Simulation summary

We ran HSE12s on monoclinic Fe₂Co₇Pt₃ in Cm, no. 8 and found that its calculated VBM–CBM gap is 0.00 eV. When orthorhombic AuCu₂GaS₄ in Fmm2, no. 42 is calculated with HSE06, the calculated VBM–CBM gap is 0.00 eV.